Calculated properties

Q: What does r²SCAN molecular dynamics give for the recoil ejection of HfF from the surface of rearranged form of amorphous HfO2 with F, then modified (O replaced by 2 F: 0.8 per nm²) (kick along the outward normal to the group HfF as a whole, which has 2 Hf-O and 5 Hf-F bonds to the surface and whose Hf lies 1.77 Å below the highest atom, 1.19 nm² cell at 0 K, one trajectory after a recoil of 16.41 eV) (remark: may be off, as the trajectory didn't conserve energy well; a learned potential made the glass)?
A: The emission angle θ with respect to the surface normal as the HfF5 comes clear is 10 °, the lateral kinetic energy of HfF5 as it clears the surface is 0.14 eV, the kinetic part of the HfF5 rovibrational energy at escape is 1.25 eV, the slab kinetic energy as HfF5 clears the surface is 1.40 eV and the maximum atomic displacement in the slab as the HfF5 clears the surface is 1.03 angstrom.